| Formula | Symmetry | System | Theory | Remark | Result |
|---|---|---|---|---|---|
| electron-impact cracking of ZrCl3Br gas to ZrCl3⁺ + Br + 2e⁻ | - | - | r²SCAN-D4//ωB97X-D3(BJ) | not checked against measurements | thermochemical threshold at 0 K 12.07 eV |
| [CoCl2(OH)(H2O)3] dissolved in water | - | six-coordinate octahedral, total spin 0 | ωB97M-V/SMD//B3LYP-D4 with 12 explicit outer waters | a species often fell apart among outer waters | total outer-water charge (IAO) 0.13 e |
| diffusion of the Mo vacancy along the coincidence interface of tetragonal MoSi2(110) with Ru(0001) | - | matched at 7:19 surface cells, rotated by 4.2°, Ru strained by 1.6% and 1.3% | PBEsol | the same calculation in r2SCAN missed its lab check; an idealized interface | Em along [-111] 3.60 eV; in-plane hopping barrier perpendicular to [-111] 3.60 eV; lowest activation energy for migration along the boundary minus that in the bulk -2.03 eV; migration barrier in the easiest direction minus the bulk's, plus the segregation energy -3.56 eV |
| ZrReSi | P-62m | r2SCAN-relaxed structure | LAK + Boltzmann transport with a constant relaxation time | the same calculation in r2SCAN missed its lab check on Hall coefficients for a constant mean free path; so anisotropic that a polycrystal's value can lie far from the mean | low-field Hall coefficient R0 for H ∥ a at T = 295 K 7.70 ×10⁻¹⁰ m³/C; low-field ordinary Hall coeff. (295 K, B ∥ c, n-type negative) 29.4 ×10⁻¹⁰ m³/C; directionally averaged low-field Hall coefficient R0 at T = 295 K 14.9 ×10⁻¹⁰ m³/C |
| CH2CCCHCHC_ads on rhodium (211) | - | - | rev-vdW-DF2 | this method missed its lab check | E_f (vs. CH4(g), H2(g)) 5.35 eV |
| transition state 3 in the aqueous-phase In–P scission of the InP model cluster InCl2(H2O)-PH2 by HCl | - | 3 further explicit waters, etchant at 1 mol/L, its parts already together, a path on which the metal first binds the new group; at this point: In-P breaks | ωB97M-V/SMD//B3LYP-D4 | - | Wiberg bond order between the central In and the leaving P 0.08; IAO atomic charge at the In centre 1.19 e; IAO partial charge of the leaving phosphorus atom 0.06 e |
| the gas-phase dissociation InH3(py) → InH2(py) + H | - | py: pyridine | ωB97M-V//ωB97X-D3(BJ) | not checked against measurements | bond cleavage energy at 0 K 3.18 eV |
| the gas-phase reaction CoCl → Co + Cl | - | - | ωB97M(2)//PBE0-D3(BJ) | - | bond dissociation enthalpy at 298 K 361.0 kJ mol⁻¹ |